Computed values

ZrTiMo2Si2 in P4mm
functional: HSE06
atomic volume: 16 Å³/atom

Pb3Zn2Se5 in R3m, +1% biaxial strain in the (0001) plane
functional: DD-RSH-CAM
calculated bandgap energy: 1.3 eV

NaZnSeH in No. 166, (11-20)-plane biaxial strain: +1.5%, cell clamped out of plane
functional: r2SCAN
energy relative to the unstrained structure: 2.040 meV per atom
⟨σ_∥⟩ (tension positive): 1.154 GPa

Y2In3Ga3N8 in No. 156
functional: PET-MAD-S 1.6 (machine-learned potential)
Voigt–Reuss–Hill shear modulus: 48.24 GPa
Hill Young's modulus E_H: 129.9 GPa
c11: 219.2 GPa
c12: 96.76 GPa
c13: 96.19 GPa
c33: 252.8 GPa

Ga3NP2 in No. 119, uniaxial strain ∥ [001]: -2%
functional: CHGNet 0.3.0+D3(BJ) (machine-learned potential)
atomic volume: 17 Å³/atom

KScSSe in No. 156
functional: HSE06
remark: doubtful
CBM effective mass: 0.97 mₑ

Sn3CSi in No. 160
functional: HSEsol
calculated bandgap energy: 0.0 eV

CaSeO4 in No. 82
functional: HSE06
atomic volume: 27 Å³/atom

Y2Pt3AuAl2 in P3m1, on the lattice of Y2Pt3NiAl2
functional: HSE06
density of states within about 0.2 eV of the Fermi energy: 0.457 states/eV per atom

LaHfNi2Ge2 in No. 164, keeping the LaTiNi2Ge2 lattice
functional: r2SCAN
electrical resistivity at 300 K: 41 micro-ohm cm

Mg5ZnTe2SSe3 in P1
functional: GLLB-SC
calculated bandgap energy: 4.2 eV

Mn4Ni4BiSb3 in No. 215
functional: TM
remark: doubtful
electron spin polarization in an energy window around E_F: 65.97 %